When planar-constrained layered-hexagonal ZnO:S (S on 8.33% of anion sites) (stress-free, Zn48O44S4 cell) is calculated with r2SCAN+rVV10 (remark: the same calculation in HSE06 missed its lab check), the theoretical band gap (counting any defect levels) is 1.4 eV.
When an O atom (bonded to 2 In and 2 Zn; 3.75 Å from the defect) at an O vacancy holding one H (charge +1; as H on metal; the missing O was bonded to 3 In and 1 Zn; nearest metals In at 1.8 Å, In at 2.0 Å, Zn at 2.2 Å, In at 2.4 Å and In at 3.4 Å) in amorphous In-Zn oxide (In:Zn = 5:1) is calculated with r2SCAN (remark: not checked against measurements; a learned potential made the glass; includes a lasting rearrangement of the glass; without the cell's charged background, about 0.2 eV higher per unit of positive charge; with the core hole its sign may differ), the initial-state O 1s binding-energy shift (relative to its element's mean in the defect-free film) is 0.52 eV and the initial-state O 1s binding-energy shift (relative to the same atom without the defect) is 0.02 eV.
When a C atom (in C6H18N3Ti; bonded to 3 H and N; C-N 1.47 Å; one of 5 alike) of the adsorbed product of the step Ti(NMe2)4 → Ti(NMe2)3* + NMe2* on AlN(10-10) (clean surface) (coverage 1.08 per nm²) is calculated with HSE06 ΔSCF on r2SCAN+rVV10 geometries (remark: its lab check passed, but had no case like this; the product may have lower forms), the core-level C 1s binding energy (from the vacuum level of the adsorbate-free surface, calibrated to one measured line) is 290.84 eV.
We ran r2SCAN on HSE06 geometries on scandium on the hafnium site adjacent to an interstitial hydrogen atom (Sc_{Hf}–H_{i}) in monoclinic HfO2 (P21/c) (charge -1, spin 1/2, about C1 symmetry, nucleus: Hf with 7 O at 2.09 to 2.24 Å and 1 H at 2.35 Å, with the most spin) (remark: hardly checked against measurements for such a metal; this charge is never the stable one; the orbital term is left out, and may be large; the isotropic part lacks core polarization) and found that its isotropic ¹⁷⁷Hf hyperfine coupling a is -28.9 MHz and its axial ¹⁷⁷Hf hyperfine coupling b (A∥ = a + 2b) is 4.37 MHz.
When the etch step (*N)2(*NH)Si(NH2) + HF(g) → (*N)2(*NH)SiF + NH3(g) (HF replacing NH2, with a neighbouring group of the surface as the proton's relay) on Si3N4 (amorphous, surface NH2: 4.3 nm⁻², surface NH: 4.3 nm⁻²) (at the Si that starts bonded to N at 1.71, N at 1.71, N at 1.81 and N at 1.85 Å, whose 1.71 Å bond breaks, 1.16 nm² cell) is calculated with rev-vdW-DF2//r2SCAN+rVV10 (remark: not checked against measurements; a proton is already shared or passed in the adsorbed state; one patch of a glass that a learned potential made; one site of one small amorphous model; the surface is metastable, as it has a lower form), the adsorption energy before reaction (negative if bound) is -0.92 eV.
When the W adatom on pseudomorphic 2 ML Ir/Rh(111) is calculated with PBEsol (remark: the same calculation in r2SCAN+rVV10 missed its lab check on metal adatoms; the added element's arrangement is assumed), the adsorption energy from the free atom (negative if bound) is -7.459 eV.
We ran HSE06 on the (V_O + F) complex near the SiO2/4H-SiC interface, polar faces (5.0 Å into the amorphous SiO2 from interface 1, the Si face, (0001), of 4H-SiC against SiO2) (remark: one site in one model) and found that its net spin moment (charge state 0) is 1 μB, its length of the F atom's shortest bond, to Si (charge state 0) is 1.564 Å, its intrinsic atomic orbital (IAO) charge of the F atom (charge state 0) is -0.54 e and its largest Hirshfeld spin of one atom, on Si (charge state 0) is 0.64 μB.
We ran transition-state theory on HSE06-D3(BJ) on r2SCAN+rVV10 geometries on one Ne atom on free-standing monolayer 1H-MoS2 with two neighbouring S vacancies in the upper face (remark: not checked against measurements; bonds of the sheet break open; new bonds form within the sheet; rough, by a factor of ten or more; no tunnelling) and found that its log10 of the rate of crossing the barrier through the sheet in s⁻¹ (per opening, from the gas at 1 bar, 25 °C) is -117.8 and its log10 of the rate of crossing the barrier through the sheet in s⁻¹ (per opening, from the gas at 1 bar, 400 °C) is -48.7.
When the elementary step Ni(cyclo[CCHCHCHCH])(NO)* → Ni(NO)* + cyclo[CCHCHCHCH]* over NiAl(100) with Al termination is calculated with harmonic transition-state theory on rev-vdW-DF2 (remark: this method missed its lab check on barriers; an adsorbate's ring lies on the surface, and has nearly left its metal; a lower path, on which other bonds change too, may exist), the log10 of the forward rate constant in s⁻¹ (200 °C) is 4.4, the log10 of the forward rate constant in s⁻¹ (300 °C) is 5.9 and the log10 of the forward rate constant in s⁻¹ (400 °C) is 7.0.
We ran r2SCAN+rVV10 on the band of the skeletal bend at N bonded to two C, Hf and Si (mixed with the skeletal bend at Si bonded to N and three Si; Hf-N stretch of N bonded to two C, Hf and Si; one mode per cell) at the reacting site after the step Hf(NEtMe)4 → Hf(NEtMe)3* + NEtMe* on bare Si(100), with buckled dimers (p(2×2)) (1.2 nm² cell) (remark: not checked against measurements; the product may have lower forms) and found that its infrared intensity (per cell, field normal to the surface) is 0.1 km/mol.
When B on N's site at the coherent twin boundary through the cations on (111) in ZrN (Fm-3m) is calculated with r2SCAN (remark: not checked against measurements; the reference site may not be converged), the segregation energy (on the site nearest the fault plane, negative if bound) is 0.050 eV, the segregation energy (on the lowest site near the fault, negative if bound) is -0.053 eV and the change in the fault energy per 1% of sites (estimated for a dilute random solution) is 3.4 mJ/m².
When an arsenic-on-gallium antisite defect adjacent to a gallium-site vacancy (As_{Ga}–V_{Ga}) in GaAs (net spin 1 μB at charge 0 and 0 μB at charge -1) is calculated with HSE06 (remark: from an extrapolated curve; such barriers missed their lab check, and real ones can be far lower), the classical capture barrier from the configuration-coordinate curves (electron capture at charge 0) is 0.48 eV, the Marcus capture barrier (electron capture at charge 0) is 1.06 eV, the classical capture barrier from the configuration-coordinate curves (hole capture at charge -1) is 0.09 eV and the Marcus capture barrier (hole capture at charge -1) is 0.03 eV.